Si3H8 adsorbed on Si-terminated PtSi(011) (axes b < a < c) precovered with 15.8 Si per nm², 1.58 nm² cell by rev-vdW-DF2 (remark: the search may have missed a lower arrangement of the layer) => longest Si-H bond length in the adsorbate 1.50 Å, intramolecular Si–Si bond length of the adsorbed species 2.35 Å